HSE06 hybrid DFT predicts that monoclinic Ba$_{2}$InF$_{7}$ (space group P2$_{1}$/c) has a computed E$_{g}$^dir of 7.52 eV and a bandgap calculated with spin–orbit coupling (SOC) of 7.50 eV.

HSE06 hybrid DFT predicts that triclinic Tl$_{2}$Co(H$_{2}$P$_{2}$O$_{7}$)$_{2}$·2H$_{2}$O (space group P$\bar{1}$) has a computed E$_{g}$^dir of 5.05 eV and a bandgap calculated with spin–orbit coupling (SOC) of 5.03 eV.

HSE06 hybrid DFT gives orthorhombic Ga$_{5}$P$_{3}$Se$_{3}$ (space group Pmm2) a computed E$_{g}$^dir of 1.70 eV and a bandgap calculated with spin–orbit coupling (SOC) of 1.58 eV.

r2SCAN meta-GGA predicts that triclinic NaAsTeO$_{5}$ (space group P$\bar{1}$) has a computed E$_{g}$^dir of 3.82 eV and a bandgap calculated with spin–orbit coupling (SOC) of 3.78 eV.

HSE06 hybrid DFT predicts that tetragonal Rb$_{4}$Pd$_{3}$Br$_{10}$ (space group I4/mmm) has a computed E$_{g}$^dir of 1.21 eV.

r²SCAN+rVV10 predicts that orthorhombic Ba$_{3}$SiSe$_{5}$ (space group Pnma) has a computed E$_{g}$^dir of 2.70 eV. In the lab, it shows a band gap of 2.58 eV (orthorhombic).

HSE06 hybrid DFT predicts that BiNb3O9 (space group P21/m) has a computed E$_{g}$^dir of 3.44 eV, a bandgap calculated with spin–orbit coupling (SOC) of 3.37 eV and a computed min. direct gap (incl. SOC) of 3.37 eV.

r2SCAN meta-GGA predicts that monoclinic cobalt diarsenide (space group P2$_{1}$/c) has a computed E$_{g}$^dir of 0.30 eV. In the lab, it shows a band gap of 0.35 eV (thermal gap, approximate).

HSE06 hybrid DFT predicts that monoclinic Sr$_{5}$Ti$_{2}$N$_{6}$ (space group C2/c) has a computed E$_{g}$^dir of 2.59 eV and a bandgap calculated with spin–orbit coupling (SOC) of 2.59 eV.

HSE06 hybrid DFT predicts that KNa2Ni2O4 (space group P21/c) has a computed E$_{g}$^dir of 2.26 eV.

HSE06 hybrid DFT predicts that monoclinic Gd$_{2}$TiO$_{5}$ (space group P2$_{1}$/c) has a computed E$_{g}$^dir of 5.67 eV.

HSE06 hybrid DFT gives tetragonal caesium hexatantalate (space group I4/m) a computed E$_{g}$^dir of 5.03 eV, a bandgap calculated with spin–orbit coupling (SOC) of 5.02 eV and a computed min. direct gap (incl. SOC) of 5.02 eV.

HSE06 hybrid DFT gives monoclinic NaTl(SeO$_{4}$)$_{2}$ (space group C2/m) a computed E$_{g}$^dir of 3.43 eV, a bandgap calculated with spin–orbit coupling (SOC) of 3.30 eV and a computed min. direct gap (incl. SOC) of 3.44 eV.

HSE06 hybrid DFT predicts that CsWOBr4 (space group C2) has a computed E$_{g}$^dir of 1.77 eV.

HSE06 hybrid DFT predicts that Lu2ZnO4 (space group Fd-3m) has a computed E$_{g}$^dir of 4.18 eV, a bandgap calculated with spin–orbit coupling (SOC) of 4.15 eV and a computed min. direct gap (incl. SOC) of 4.15 eV.

HSE06 hybrid DFT predicts that monoclinic KAgPuS$_{3}$ (space group P2$_{1}$/m) has a computed E$_{g}$^dir of 1.05 eV.